According to DFT-r2SCAN, a (001)-oriented FeTiN2 surface [Pmma] has an adsorption energy of F by r2SCAN of -1.07 eV.
According to DFT-r2SCAN, a neutral N vacancy in Mn15FeV4N20 [P4/m] has a change of the net moment by a vacancy of -0.07 μB.
At the r2SCAN+U level, BiFeO4 [Pnc2] shows a volume of 11.9 Å³/atom.
At the r2SCAN+rVV10 level, VO2F·H2O [P2_1] shows a density of 3.04 g/cm³, an energy above competing phases of 2 meV/atom and a cohesive energy of 4.71 eV/atom.
According to DFT-r2SCAN, KSc8Se6S6 [P-3m1] has a shear modulus of 16 GPa and a Young's modulus of 40 GPa.
According to DFT-r2SCAN, Ni5CuZn2N [P4/mmm] has a net magnetic moment of 0.00 μB/atom.
According to r2SCAN+rVV10, AcAs [Fm-3m] has a calculated least direct gap of 0.49 eV.
At the DFT-r2SCAN level, the (110) surface of KBaScMoO6 [F-43m] shows a surface energy of 1.10 J/m2.
At the r2SCAN+rVV10 level, KLa2Te3 [Immm] shows a volume of 35.6 Å³/atom.
At the r2SCAN+rVV10 level, In2Al3As5 [Pmn2_1] shows a density of 4.60 g/cm³, an energy above competing phases of 18 meV/atom and a cohesive energy of 3.67 eV/atom.
At the linear response in r2SCAN level, HoBeSi [P-6m2] shows an electron-phonon coupling λ in r2SCAN of 0.32.
At the r2SCAN+rVV10 level, Cs2InBTe5 [P-1] shows a shear modulus of 7 GPa and a Young's modulus of 17 GPa.
According to r2SCAN+rVV10, a (102)-oriented Ir2Te3Se3 surface [P2_1] has a surface energy of 0.71 J/m2.
According to G0W0 from r2SCAN, LiMoO3 [P-1] (against: TiO2) has a calculated band gap by G0W0 of 2.47 eV.
At the DFT-r2SCAN level, Hf8HgZn2C6Bi [P2_1/m] shows a mean surface energy of the equilibrium shape of 0.78 J/m², a share of the equilibrium shape on its main form of face of 74 % and a flatness of the equilibrium shape of 4.89.
According to r2SCAN+rVV10, the (001) surface of Hg8GaGe2AsTe16 [P-4] has a surface energy of 0.30 J/m2.
At the DFT-r2SCAN level, Li3CdSbO5 [P-1] shows a volume of 10.4 Å³/atom.
At the DFT-r2SCAN level, the (110) surface plane of cadmium pyroniobate (Cd2Nb2O7) [Ima2] (remark: may be polar) shows a surface energy of 1.79 J/m2.
At the r2SCAN+rVV10 level, SrCaHf2O6 [Pmc2_1] shows a shear modulus of 99 GPa and a Young's modulus of 248 GPa.
At the r2SCAN+rVV10 level, Bi3AsTe3 [Pm] shows a volume of 33.7 Å³/atom.
According to r2SCAN+DMFT at 600 K, paramagnetic, Ba2CrS4 [Pnma] (double counting: following, kelvin: 600) has a paramagnet's largest lasting local moment along one axis by DMFT of 1.94 μB and a largest instantaneous local moment along one axis by DMFT of 2.42 μB.
According to r2SCAN+rVV10, CsBiTe2 [P63/mmc] has a volume of 40.3 Å³/atom.
At the r2SCAN+rVV10 level, CuTaW3Se2S6 [P63mc] shows a net magnetic moment of 0.00 μB/atom.
According to RPBE, a (001)-oriented Rh2SnTe surface [P2_1/m] has an adsorption energy of S by RPBE of -0.47 eV.